First-principles data

We ran r2SCAN on CrW$_3$Si$_8$ (C222) and found that its mean W–neighbor distance (10 nearest neighbors) is 2.601 Å.